Computed values

Formula, System, Functional, Remark, ⁶⁷Zn quadrupole coupling constant (C_Q) [MHz]
glassy InGaZnO₄, "Zn atom (bonded to 5 O; to 4 O without the defect; 3.75 Å from the defect) at an O vacancy holding one H (charge +1; as H on metal; the missing O was bonded to 2 In and 2 Zn; nearest metals In at 2.0 Å, Zn at 2.2 Å, Zn at 2.2 Å, In at 2.6 Å and Zn at 3.2 Å)", LAK on r2SCAN geometries, such values missed their lab check; a learned potential made the glass, 22.2